At the HSE06 on r2SCAN geometries level, an O atom (bonded to 1 In and 2 Ga; 2.57 Å from the defect) at an O vacancy holding one H (charge -1; as H on metal; the missing O was bonded to 1 In, 1 Ga and 2 Zn; nearest metals Ga at 1.7 Å, Zn at 2.0 Å, Zn at 2.4 Å, In at 3.1 Å and Ga at 3.2 Å) in InGaZnO4 in the amorphous state (remark: such values missed their lab check; a learned potential made the glass; it may ionize in a larger cell; metals trap two of the electrons, and in HSE06 such forms are almost never as stable as charge +1) shows an oxygen-17 quadrupolar coupling C_Q of 4.41 MHz.